{"formula": "GaB₅N₃Sb₃", "sg": "C2", "xc": "PBE+D3(BJ)", "minimum distance from B to its nearest neighbors [angstrom]": 1.382, "maximum first-shell B–neighbour separation r_max [angstrom]": 1.540}
{"formula": "Pb2TiSnO6", "sg": "P4/mmm", "case": "at 5 GPa", "xc": "DFT (PBEsol)", "remark": "doubtful", "me* [mₑ]": 0.69}
{"formula": "Sc2PBr", "sg": "P4/mmm", "case": "at 8 GPa", "xc": "DFT (PBEsol)", "cell parameter a [angstrom]": 4.594, "unit-cell edge length c [angstrom]": 3.166, "ρ_calc [g cm⁻³]": 4.990, "average nearest-neighbour interatomic distance [angstrom]": 2.790, "minimum distance from Sc to its nearest neighbors [angstrom]": 2.790, "maximum first-shell Sc–neighbour separation r_max [angstrom]": 2.790}
{"formula": "PtNi₂", "sg": "P2₁/m", "case": "spin-polarized, FM", "xc": "r2SCAN meta-GGA", "enthalpy of formation [eV/atom]": -0.08}
{"formula": "Pb2ZrTiO6", "sg": "Amm2", "case": "+1% uniaxial strain along [100]", "xc": "DFT (PBEsol)", "cell volume per atom [Å³ per atom]": 13.5}
{"formula": "Pb₃HgVP₄", "sg": "P-43m", "case": "at p = 2 GPa", "xc": "SCAN", "remark": "doubtful", "density of states within about 0.2 eV of the Fermi energy [states/eV per atom]": 0.437}
{"formula": "arsenic trisulfide", "sg": "C2/m", "case": "cell parameters taken from As₂Se₃", "xc": "PET-OMAD-S+D3(BJ) (machine-learned potential)", "remark": "without LO-TO splitting", "top zone-centre optical mode [cm⁻¹]": 333}
{"formula": "ordered TiSn₀.₅Si₀.₅O₄", "sg": "Pmmm", "case": "at p = 8 GPa", "xc": "r2SCAN meta-GGA", "me* [mₑ]": 0.94}